The reaction O-H* + O-Si(SiCl3)Cl2* → (O)2Si(SiCl3)Cl* + HCl (later ligand exchange; following O-H* + Si2Cl6 → O-Si(SiCl3)Cl2* + HCl; the grafted Si is bonded to one OH of the surface; SiCl3 = trichlorosilyl) on hydroxylated monoclinic-phase HfO₂(-111) at 2.3 terminal plus 2.3 bridging OH per nm² (1.31 nm² cell) was studied in r²SCAN+rVV10 (remark: a surface group had already gained or lost an atom, unlike in the equation; the saddle covers only part of the step; the starting fragment isn't quite the equation's), where its change in the supercell dipole moment along the outward surface normal from the pre-reaction surface to the TS equals -0.54 e Å.